Relaxed structures from a DFT study of Co on Ag's site at the 1/2⟨110⟩ edge dislocation in Ag (Fm-3m)

They can include metastable forms and reference structures, such as a clean host or a free molecule. Learned potentials proposed many of the starting structures, and made any amorphous part.

The defect in the dipole's cell (Ag743Co, net moment 1.6 μB), relaxed in PBEsol with the first 502 atoms held:
744
Lattice="44.7243 0 0 0.0742 28.0606 2.4825 0 0 9.93" pbc="T T T"
Ag 17.828 1.309 0.727
Ag 14.84 1.382 0.706
Ag 21.371 8.113 0.733
Ag 26.768 0.944 0.816
Ag 29.738 0.881 0.825
Ag 32.713 0.858 0.827
Ag 35.686 0.871 0.828
Ag 38.652 0.923 0.821
Ag 41.619 1.02 0.801
Ag 23.794 1.052 0.793
Ag 20.813 1.187 0.76
Ag 2.205 8.219 0.763
Ag 18.615 8.267 0.823
Ag 4.942 8.344 0.886
Ag 15.89 8.344 0.969
Ag 7.666 8.354 1.034
Ag 10.408 8.318 1.119
Ag 13.159 8.323 1.093
Ag 7.291 3.689 1.427
Ag 10.323 3.689 1.405
Ag 13.361 3.683 1.412
Ag 16.388 3.652 1.448
Ag 22.384 3.413 1.539
Ag 1.283 3.509 1.516
Ag 19.396 3.549 1.497
Ag 4.277 3.631 1.471
Ag 28.517 10.221 1.529
Ag 31.339 10.193 1.513
Ag 34.165 10.188 1.512
Ag 36.99 10.206 1.524
Ag 39.812 10.262 1.542
Ag 28.304 3.215 1.581
Ag 31.247 3.175 1.585
Ag 34.188 3.17 1.587
Ag 37.128 3.201 1.586
Ag 25.353 3.294 1.567
Ag 40.073 3.27 1.574
Ag 43.03 3.377 1.551
Ag 25.702 10.288 1.553
Ag 22.903 10.407 1.585
Ag 42.62 10.367 1.566
Ag 20.121 10.562 1.635
Ag 39.712 17.345 1.584
Ag 25.831 17.373 1.585
Ag 17.342 10.686 1.708
Ag 23.053 17.515 1.652
Ag 20.268 17.665 1.696
Ag 17.464 17.769 1.726
Ag 14.562 10.723 1.789
Ag 8.808 5.973 2.09
Ag 11.844 5.965 2.076
Ag 14.892 5.957 2.115
Ag 32.773 19.72 2.148
Ag 17.975 5.896 2.209
Ag 5.738 5.956 2.161
Ag 30.025 19.703 2.204
Ag 35.52 19.691 2.205
Ag 41.464 5.625 2.344
Ag 23.972 5.651 2.331
Ag 44.409 5.737 2.311
Ag 21.005 5.773 2.288
Ag 2.676 5.865 2.253
Ag 32.761 12.556 2.338
Ag 27.299 19.698 2.344
Ag 38.246 19.675 2.345
Ag 29.819 5.511 2.363
Ag 32.726 5.492 2.366
Ag 35.631 5.503 2.367
Ag 38.542 5.545 2.361
Ag 26.904 5.562 2.354
Ag 27.154 12.611 2.386
Ag 29.958 12.569 2.353
Ag 35.565 12.558 2.35
Ag 38.371 12.588 2.378
Ag 24.356 12.707 2.422
Ag 41.173 12.672 2.41
Ag 21.567 12.853 2.458
Ag 18.78 12.996 2.5
Ag 24.57 19.807 2.48
Ag 40.269 26.726 2.541
Ag 25.29 26.754 2.535
Ag 22.306 26.885 2.501
Ag 19.326 27.015 2.471
Ag 16.354 27.112 2.452
Ag 15.985 13.076 2.55
Ag 21.801 19.961 2.551
Ag 18.983 20.08 2.573
Ag 31.277 26.631 2.572
Ag 34.289 26.625 2.573
Ag 37.287 26.649 2.564
Ag 28.276 26.666 2.561
Ag 19.32 1.252 3.226
Ag 13.339 1.399 3.183
Ag 16.335 1.353 3.197
Ag 31.307 7.837 3.17
Ag 34.17 7.833 3.171
Ag 25.595 7.933 3.179
Ag 28.447 7.867 3.174
Ag 37.033 7.854 3.174
Ag 39.893 7.911 3.177
Ag 22.768 8.042 3.195
Ag 42.737 8.008 3.181
Ag 0.821 8.142 3.21
Ag 28.582 14.949 3.192
Ag 31.373 14.935 3.154
Ag 34.161 14.929 3.153
Ag 36.953 14.933 3.188
Ag 25.787 15.014 3.243
Ag 39.749 14.986 3.238
Ag 28.253 0.907 3.305
Ag 31.225 0.865 3.309
Ag 34.2 0.86 3.31
Ag 37.169 0.891 3.308
Ag 25.282 0.993 3.289
Ag 40.134 0.966 3.295
Ag 22.304 1.118 3.26
Ag 43.105 1.082 3.269
Ag 19.987 8.192 3.252
Ag 3.578 8.291 3.299
Ag 22.998 15.146 3.287
Ag 20.211 15.298 3.324
Ag 17.251 8.322 3.375
Ag 6.304 8.363 3.445
Ag 17.415 15.407 3.36
Ag 20.63 22.358 3.43
Ag 17.692 22.455 3.404
Ag 14.527 8.338 3.522
Ag 23.609 22.231 3.481
Ag 9.034 8.334 3.572
Ag 11.785 8.315 3.603
Ag 26.657 22.117 3.568
Ag 38.895 22.092 3.571
Ag 29.737 22.073 3.653
Ag 32.779 22.068 3.678
Ag 35.819 22.06 3.653
Ag 5.781 3.67 3.93
Ag 8.806 3.692 3.894
Ag 11.843 3.686 3.887
Ag 14.876 3.675 3.91
Ag 32.771 17.316 3.92
Ag 35.542 17.3 3.949
Ag 23.871 3.349 4.037
Ag 41.549 3.32 4.047
Ag 44.516 3.442 4.017
Ag 20.892 3.481 4.002
Ag 2.778 3.575 3.977
Ag 17.894 3.609 3.955
Ag 27.108 10.249 4.022
Ag 29.928 10.204 4.002
Ag 32.752 10.188 3.993
Ag 35.578 10.193 3.999
Ag 38.402 10.228 4.015
Ag 24.3 10.341 4.05
Ag 41.218 10.309 4.035
Ag 27.222 17.332 4.026
Ag 30.001 17.311 3.951
Ag 38.321 17.31 4.025
Ag 26.83 3.249 4.058
Ag 29.776 3.19 4.066
Ag 32.718 3.168 4.068
Ag 35.658 3.181 4.069
Ag 38.599 3.23 4.064
Ag 44.016 10.436 4.065
Ag 21.511 10.482 4.09
Ag 24.442 17.438 4.104
Ag 18.733 10.634 4.151
Ag 15.952 10.715 4.233
Ag 21.663 17.594 4.159
Ag 18.868 17.723 4.195
Ag 22.225 24.591 4.223
Ag 19.252 24.716 4.192
Ag 13.175 10.72 4.3
Ag 31.262 24.349 4.346
Ag 34.299 24.343 4.347
Ag 28.23 24.369 4.316
Ag 37.328 24.352 4.319
Ag 25.218 24.456 4.268
Ag 16.433 5.937 4.64
Ag 7.278 5.972 4.6
Ag 10.327 5.968 4.559
Ag 13.363 5.963 4.571
Ag 31.397 19.716 4.645
Ag 34.149 19.71 4.645
Ag 19.499 5.839 4.736
Ag 4.199 5.92 4.693
Ag 28.363 5.532 4.842
Ag 31.273 5.498 4.847
Ag 34.178 5.494 4.849
Ag 37.086 5.52 4.848
Ag 25.441 5.602 4.827
Ag 40.001 5.581 4.837
Ag 22.495 5.708 4.795
Ag 42.932 5.678 4.812
Ag 1.173 5.801 4.769
Ag 31.359 12.56 4.825
Ag 34.163 12.555 4.823
Ag 36.968 12.568 4.845
Ag 28.661 19.69 4.751
Ag 36.885 19.673 4.752
Ag 28.556 12.584 4.85
Ag 39.773 12.623 4.877
Ag 25.754 12.651 4.886
Ag 22.96 12.776 4.922
Ag 25.937 19.738 4.901
Ag 17.839 27.069 4.942
Ag 20.174 12.93 4.96
Ag 17.383 13.045 5.007
Ag 23.192 19.886 5.006
Ag 20.397 20.026 5.048
Ag 26.782 26.703 5.033
Ag 38.779 26.68 5.037
Ag 23.798 26.817 5.001
Ag 20.815 26.952 4.968
Ag 29.774 26.643 5.051
Ag 32.783 26.625 5.056
Ag 35.791 26.632 5.053
Ag 32.767 14.932 5.63
Ag 35.556 14.927 5.65
Ag 20.813 1.187 5.725
Ag 17.828 1.309 5.692
Ag 14.84 1.382 5.671
Ag 29.877 7.848 5.654
Ag 32.739 7.832 5.652
Ag 35.602 7.84 5.655
Ag 27.019 7.895 5.659
Ag 38.464 7.878 5.658
Ag 24.177 7.982 5.667
Ag 41.318 7.954 5.66
Ag 21.371 8.113 5.698
Ag 44.147 8.07 5.673
Ag 2.206 8.219 5.728
Ag 29.979 14.938 5.652
Ag 38.352 14.95 5.695
Ag 27.184 14.973 5.7
Ag 24.391 15.073 5.749
Ag 26.768 0.944 5.781
Ag 29.738 0.881 5.79
Ag 32.713 0.858 5.792
Ag 35.686 0.87 5.793
Ag 38.651 0.923 5.786
Ag 41.619 1.02 5.766
Ag 23.794 1.052 5.758
Ag 18.615 8.267 5.788
Ag 21.605 15.224 5.789
Ag 18.814 15.36 5.824
Ag 4.942 8.344 5.851
Ag 15.89 8.344 5.934
Ag 22.113 22.297 5.934
Ag 19.157 22.411 5.897
Ag 7.666 8.354 5.999
Ag 25.123 22.168 6.002
Ag 10.408 8.318 6.084
Ag 13.159 8.323 6.058
Ag 28.201 22.086 6.099
Ag 37.353 22.067 6.1
Ag 31.261 22.07 6.155
Ag 34.295 22.064 6.155
Ag 4.277 3.631 6.436
Ag 7.291 3.689 6.392
Ag 10.324 3.689 6.37
Ag 13.361 3.683 6.378
Ag 16.388 3.652 6.413
Ag 31.386 17.315 6.411
Ag 34.156 17.31 6.41
Ag 28.304 3.215 6.546
Ag 25.353 3.294 6.532
Ag 40.073 3.27 6.54
Ag 22.384 3.413 6.504
Ag 43.03 3.377 6.516
Ag 1.283 3.509 6.481
Ag 19.396 3.549 6.462
Ag 28.517 10.221 6.494
Ag 31.34 10.193 6.478
Ag 34.165 10.188 6.477
Ag 36.99 10.206 6.489
Ag 25.702 10.289 6.518
Ag 39.812 10.262 6.507
Ag 42.62 10.367 6.531
Ag 28.612 17.314 6.467
Ag 36.931 17.296 6.466
Ag 39.712 17.345 6.549
Ag 25.831 17.373 6.55
Ag 31.247 3.175 6.55
Ag 34.188 3.17 6.552
Ag 37.128 3.201 6.55
Ag 22.903 10.407 6.55
Ag 20.121 10.562 6.6
Ag 23.053 17.515 6.617
Ag 17.343 10.687 6.673
Ag 20.268 17.665 6.661
Ag 17.464 17.769 6.691
Ag 23.719 24.522 6.727
Ag 20.736 24.657 6.689
Ag 17.773 24.765 6.664
Ag 14.563 10.723 6.754
Ag 32.781 24.347 6.833
Ag 35.816 24.342 6.819
Ag 26.722 24.403 6.775
Ag 29.744 24.354 6.817
Ag 38.835 24.379 6.779
Ag 11.843 5.965 7.041
Ag 5.738 5.956 7.126
Ag 8.807 5.973 7.055
Ag 14.893 5.957 7.08
Ag 32.773 19.72 7.113
Ag 2.676 5.865 7.218
Ag 17.974 5.896 7.174
Ag 30.026 19.703 7.169
Ag 35.52 19.691 7.17
Ag 29.819 5.511 7.328
Ag 32.726 5.492 7.331
Ag 35.631 5.503 7.332
Ag 38.542 5.546 7.326
Ag 26.904 5.562 7.319
Ag 41.464 5.625 7.309
Ag 23.972 5.651 7.296
Ag 44.409 5.737 7.276
Ag 21.005 5.773 7.252
Ag 29.958 12.569 7.318
Ag 32.761 12.556 7.303
Ag 35.565 12.558 7.314
Ag 38.371 12.589 7.343
Ag 27.299 19.698 7.309
Ag 38.246 19.675 7.31
Ag 27.154 12.611 7.351
Ag 24.356 12.707 7.386
Ag 41.173 12.673 7.375
Ag 21.567 12.853 7.423
Ag 24.57 19.807 7.445
Ag 19.326 27.015 7.436
Ag 16.354 27.112 7.416
Ag 18.78 12.996 7.465
Ag 15.985 13.076 7.515
Ag 21.801 19.961 7.516
Ag 18.983 20.08 7.538
Ag 31.277 26.631 7.537
Ag 34.289 26.625 7.538
Ag 37.287 26.649 7.529
Ag 28.276 26.666 7.526
Ag 40.269 26.726 7.506
Ag 25.29 26.754 7.5
Ag 22.306 26.885 7.466
Ag 13.339 1.398 8.148
Ag 31.307 7.837 8.135
Ag 34.17 7.833 8.136
Ag 25.595 7.933 8.144
Ag 28.447 7.867 8.139
Ag 37.033 7.854 8.139
Ag 39.893 7.911 8.141
Ag 42.737 8.008 8.146
Ag 31.374 14.934 8.119
Ag 34.161 14.929 8.118
Ag 22.304 1.118 8.225
Ag 43.105 1.082 8.234
Ag 19.32 1.252 8.191
Ag 16.335 1.353 8.162
Ag 22.768 8.043 8.16
Ag 0.821 8.142 8.175
Ag 19.987 8.192 8.217
Ag 28.582 14.949 8.157
Ag 36.954 14.932 8.153
Ag 25.787 15.014 8.208
Ag 39.749 14.986 8.203
Ag 28.253 0.907 8.27
Ag 31.225 0.865 8.274
Ag 34.2 0.86 8.275
Ag 37.169 0.891 8.273
Ag 25.282 0.993 8.254
Ag 40.134 0.966 8.26
Ag 3.578 8.291 8.264
Ag 17.251 8.322 8.34
Ag 22.998 15.146 8.252
Ag 20.211 15.298 8.289
Ag 17.414 15.407 8.325
Ag 6.304 8.363 8.41
Ag 23.609 22.231 8.445
Ag 20.63 22.358 8.395
Ag 17.692 22.455 8.369
Ag 9.034 8.333 8.537
Ag 14.527 8.338 8.487
Ag 26.657 22.117 8.533
Ag 38.895 22.092 8.536
Ag 11.785 8.315 8.568
Ag 29.736 22.073 8.618
Ag 32.778 22.068 8.644
Ag 35.819 22.06 8.618
Ag 2.778 3.575 8.942
Ag 17.894 3.609 8.92
Ag 5.782 3.67 8.895
Ag 8.805 3.692 8.86
Ag 11.843 3.686 8.852
Ag 14.877 3.675 8.874
Ag 30 17.311 8.915
Ag 32.771 17.316 8.884
Ag 35.542 17.3 8.913
Ag 26.83 3.249 9.023
Ag 29.776 3.19 9.031
Ag 32.718 3.168 9.033
Ag 35.658 3.181 9.034
Ag 38.599 3.23 9.029
Ag 23.871 3.349 9.002
Ag 41.55 3.319 9.012
Ag 44.516 3.442 8.982
Ag 20.893 3.481 8.967
Ag 27.108 10.249 8.987
Ag 29.928 10.204 8.967
Ag 32.752 10.188 8.958
Ag 35.578 10.193 8.964
Ag 38.402 10.228 8.98
Ag 24.3 10.341 9.015
Ag 41.218 10.309 9
Ag 44.016 10.436 9.03
Ag 27.222 17.332 8.99
Ag 38.321 17.309 8.989
Ag 21.51 10.483 9.055
Ag 18.732 10.634 9.116
Ag 24.442 17.438 9.068
Ag 21.663 17.594 9.123
Ag 15.952 10.715 9.198
Ag 18.868 17.723 9.159
Ag 25.218 24.456 9.233
Ag 22.225 24.591 9.188
Ag 19.252 24.716 9.157
Ag 13.175 10.721 9.265
Ag 31.262 24.349 9.311
Ag 34.3 24.343 9.312
Ag 28.231 24.369 9.281
Ag 37.328 24.352 9.284
Ag 10.328 5.968 9.524
Ag 13.363 5.963 9.535
Ag 16.434 5.937 9.606
Ag 7.278 5.973 9.566
Ag 31.397 19.716 9.609
Ag 34.149 19.71 9.609
Ag 1.173 5.801 9.734
Ag 19.5 5.839 9.701
Ag 4.199 5.92 9.658
Ag 28.661 19.69 9.715
Ag 36.885 19.673 9.716
Ag 28.363 5.532 9.807
Ag 31.273 5.498 9.812
Ag 34.178 5.494 9.814
Ag 37.086 5.52 9.813
Ag 25.441 5.602 9.792
Ag 40.001 5.581 9.802
Ag 22.495 5.708 9.76
Ag 42.932 5.678 9.777
Ag 28.556 12.584 9.816
Ag 31.36 12.56 9.79
Ag 34.163 12.555 9.788
Ag 36.968 12.568 9.81
Ag 39.773 12.623 9.842
Ag 25.754 12.651 9.851
Ag 22.961 12.776 9.887
Ag 20.174 12.93 9.925
Ag 25.937 19.739 9.865
Ag 20.815 26.952 9.932
Ag 17.839 27.069 9.906
Ag 17.383 13.045 9.972
Ag 23.192 19.886 9.97
Ag 20.397 20.026 10.012
Ag 29.774 26.643 10.015
Ag 32.783 26.625 10.02
Ag 35.791 26.632 10.017
Ag 26.782 26.703 9.997
Ag 38.779 26.68 10.001
Ag 23.798 26.817 9.965
Ag 29.877 7.848 10.619
Ag 32.739 7.832 10.617
Ag 35.602 7.84 10.62
Ag 27.019 7.895 10.624
Ag 38.464 7.878 10.623
Ag 24.177 7.982 10.632
Ag 41.318 7.954 10.625
Ag 44.147 8.07 10.638
Ag 29.979 14.938 10.616
Ag 32.767 14.932 10.595
Ag 35.557 14.928 10.613
Ag 38.352 14.95 10.66
Ag 27.184 14.973 10.664
Ag 24.391 15.073 10.713
Ag 21.605 15.224 10.753
Ag 18.814 15.36 10.788
Ag 22.113 22.297 10.898
Ag 19.158 22.411 10.861
Ag 25.123 22.168 10.966
Ag 28.2 22.085 11.064
Ag 31.261 22.07 11.119
Ag 34.295 22.064 11.119
Ag 37.354 22.067 11.065
Ag 28.612 17.314 11.432
Ag 31.387 17.315 11.375
Ag 34.156 17.31 11.374
Ag 36.93 17.296 11.43
Ag 17.773 24.765 11.628
Ag 26.722 24.403 11.739
Ag 38.835 24.379 11.743
Ag 23.719 24.522 11.691
Ag 20.736 24.657 11.653
Ag 32.781 24.346 11.797
Ag 35.816 24.342 11.783
Ag 29.744 24.354 11.781
Ag 2.853 1.275 0.741
Ag 5.832 1.367 0.715
Ag 8.822 1.403 0.701
Ag 11.832 1.405 0.698
Ag 44.596 1.147 0.771
Ag 0.684 10.512 1.604
Ag 3.463 10.662 1.665
Ag 6.243 10.738 1.745
Ag 42.492 17.479 1.653
Ag 0.553 17.631 1.697
Ag 3.352 17.747 1.722
Ag 14.644 17.824 1.749
Ag 6.17 17.863 1.708
Ag 9.019 10.733 1.814
Ag 11.79 10.717 1.831
Ag 8.997 17.842 1.756
Ag 11.819 17.845 1.76
Ag 43.965 12.809 2.443
Ag 7.436 27.145 2.449
Ag 10.403 27.17 2.444
Ag 13.381 27.16 2.445
Ag 2.026 12.96 2.479
Ag 4.819 13.074 2.522
Ag 40.981 19.774 2.481
Ag 4.715 20.141 2.536
Ag 7.523 20.187 2.541
Ag 43.252 26.847 2.509
Ag 1.508 26.976 2.478
Ag 4.475 27.081 2.459
Ag 7.613 13.112 2.571
Ag 10.404 13.104 2.602
Ag 13.192 13.099 2.594
Ag 43.755 19.925 2.553
Ag 1.856 20.05 2.57
Ag 10.396 20.2 2.58
Ag 13.266 20.192 2.583
Ag 16.131 20.155 2.579
Ag 1.361 1.215 3.239
Ag 4.341 1.329 3.21
Ag 7.324 1.393 3.19
Ag 10.327 1.409 3.182
Ag 42.54 15.107 3.282
Ag 0.603 15.26 3.318
Ag 3.395 15.387 3.346
Ag 6.198 15.472 3.368
Ag 9.003 15.48 3.405
Ag 11.806 15.477 3.414
Ag 14.611 15.46 3.395
Ag 0.205 22.322 3.432
Ag 3.148 22.424 3.404
Ag 6.051 22.5 3.404
Ag 8.947 22.528 3.386
Ag 11.857 22.536 3.386
Ag 14.77 22.513 3.39
Ag 41.946 22.196 3.483
Ag 2.074 10.591 4.114
Ag 41.103 17.405 4.104
Ag 4.853 10.71 4.186
Ag 43.883 17.557 4.162
Ag 1.953 17.696 4.195
Ag 4.763 17.797 4.2
Ag 7.58 17.842 4.218
Ag 10.404 17.848 4.244
Ag 13.231 17.838 4.24
Ag 16.054 17.802 4.221
Ag 43.333 24.553 4.229
Ag 1.582 24.68 4.196
Ag 4.531 24.78 4.186
Ag 7.471 24.839 4.178
Ag 16.296 24.804 4.174
Ag 10.406 24.861 4.166
Ag 13.349 24.851 4.168
Ag 7.632 10.74 4.267
Ag 10.405 10.722 4.313
Ag 40.339 24.426 4.272
Ag 42.571 12.736 4.909
Ag 0.634 12.887 4.943
Ag 39.612 19.711 4.901
Ag 5.955 27.124 4.937
Ag 14.867 27.141 4.929
Ag 8.921 27.168 4.93
Ag 11.893 27.171 4.927
Ag 3.422 13.024 4.982
Ag 6.216 13.099 5.028
Ag 42.36 19.851 5.009
Ag 41.761 26.783 5.007
Ag 44.742 26.914 4.975
Ag 2.99 27.038 4.952
Ag 9.009 13.109 5.074
Ag 11.797 13.103 5.086
Ag 14.587 13.092 5.057
Ag 0.436 19.993 5.05
Ag 3.277 20.101 5.057
Ag 17.559 20.123 5.059
Ag 6.118 20.168 5.061
Ag 8.964 20.198 5.065
Ag 11.833 20.2 5.066
Ag 14.7 20.178 5.064
Ag 44.595 1.149 5.737
Ag 2.852 1.275 5.707
Ag 5.831 1.367 5.681
Ag 8.822 1.404 5.667
Ag 11.834 1.407 5.664
Ag 41.147 15.039 5.744
Ag 43.935 15.185 5.784
Ag 2 15.331 5.818
Ag 4.797 15.434 5.84
Ag 16.012 15.44 5.861
Ag 7.6 15.477 5.871
Ag 10.403 15.482 5.898
Ag 13.207 15.472 5.89
Ag 43.443 22.261 5.937
Ag 1.675 22.379 5.899
Ag 4.598 22.464 5.895
Ag 7.504 22.517 5.886
Ag 10.407 22.54 5.868
Ag 13.315 22.53 5.87
Ag 16.229 22.489 5.878
Ag 40.43 22.137 6.005
Ag 0.685 10.514 6.569
Ag 3.463 10.662 6.63
Ag 42.494 17.48 6.619
Ag 6.243 10.737 6.711
Ag 0.557 17.633 6.664
Ag 3.362 17.756 6.688
Ag 6.171 17.819 6.695
Ag 11.815 17.847 6.727
Ag 14.643 17.824 6.714
Ag 8.986 17.851 6.722
Ag 41.837 24.488 6.732
Ag 0.096 24.621 6.694
Ag 3.055 24.737 6.672
Ag 6.002 24.806 6.667
Ag 14.823 24.833 6.652
Ag 8.942 24.858 6.654
Ag 11.879 24.862 6.65
Ag 9.019 10.733 6.78
Ag 11.79 10.719 6.797
Ag 43.966 12.81 7.408
Ag 2.028 12.963 7.446
Ag 40.981 19.774 7.446
Ag 1.503 26.981 7.446
Ag 4.474 27.083 7.425
Ag 7.436 27.148 7.415
Ag 10.408 27.175 7.412
Ag 13.382 27.162 7.41
Ag 4.819 13.076 7.488
Ag 7.612 13.114 7.537
Ag 43.754 19.926 7.519
Ag 1.854 20.053 7.542
Ag 13.266 20.193 7.548
Ag 16.131 20.155 7.544
Ag 43.251 26.848 7.473
Ag 10.402 13.108 7.569
Ag 13.191 13.1 7.559
Ag 4.712 20.14 7.58
Ag 7.521 20.187 7.585
Ag 10.396 20.204 7.552
Ag 10.325 1.407 8.146
Ag 1.363 1.213 8.204
Ag 4.342 1.327 8.175
Ag 7.324 1.391 8.155
Ag 42.542 15.108 8.247
Ag 0.606 15.262 8.284
Ag 3.402 15.4 8.314
Ag 6.198 15.474 8.343
Ag 8.997 15.493 8.372
Ag 11.804 15.48 8.38
Ag 14.609 15.461 8.36
Ag 41.946 22.197 8.449
Ag 0.201 22.324 8.4
Ag 3.132 22.431 8.372
Ag 6.053 22.459 8.39
Ag 8.961 22.537 8.354
Ag 11.861 22.539 8.353
Ag 14.771 22.514 8.356
Ag 2.074 10.591 9.079
Ag 41.105 17.405 9.069
Ag 43.888 17.559 9.126
Ag 4.534 24.769 9.146
Ag 7.468 24.828 9.139
Ag 16.297 24.804 9.139
Ag 10.411 24.864 9.136
Ag 13.352 24.852 9.133
Ag 4.853 10.713 9.151
Ag 7.632 10.742 9.232
Ag 1.962 17.701 9.16
Ag 4.783 17.834 9.188
Ag 13.227 17.839 9.204
Ag 16.053 17.802 9.186
Ag 7.562 17.877 9.204
Ag 10.396 17.853 9.209
Ag 40.339 24.426 9.237
Ag 43.33 24.555 9.194
Ag 1.578 24.683 9.166
Ag 10.404 10.723 9.278
Ag 42.57 12.736 9.873
Ag 0.634 12.887 9.908
Ag 3.422 13.028 9.947
Ag 39.612 19.71 9.866
Ag 44.74 26.915 9.942
Ag 2.993 27.033 9.916
Ag 5.955 27.119 9.9
Ag 14.869 27.142 9.894
Ag 8.918 27.162 9.894
Ag 11.895 27.172 9.893
Ag 6.216 13.104 9.995
Ag 9.008 13.114 10.039
Ag 14.588 13.092 10.022
Ag 42.363 19.851 9.974
Ag 0.444 19.993 10.015
Ag 3.315 20.101 10.023
Ag 17.559 20.123 10.024
Co 6.117 20.164 10.023
Ag 8.927 20.197 10.03
Ag 11.825 20.2 10.031
Ag 14.698 20.178 10.029
Ag 41.76 26.783 9.972
Ag 11.797 13.102 10.051
Ag 41.147 15.039 10.708
Ag 43.933 15.183 10.748
Ag 1.998 15.33 10.78
Ag 4.798 15.445 10.807
Ag 16.013 15.44 10.825
Ag 7.599 15.488 10.838
Ag 4.626 22.431 10.833
Ag 7.475 22.475 10.825
Ag 10.398 22.534 10.834
Ag 13.311 22.529 10.836
Ag 16.228 22.488 10.843
Ag 10.405 15.48 10.86
Ag 13.209 15.471 10.855
Ag 43.445 22.261 10.903
Ag 1.684 22.376 10.864
Ag 40.431 22.137 10.969
Ag 3.068 24.724 11.632
Ag 6.003 24.803 11.623
Ag 8.93 24.842 11.614
Ag 14.822 24.832 11.617
Ag 11.876 24.859 11.615
Ag 41.838 24.487 11.697
Ag 0.099 24.619 11.659
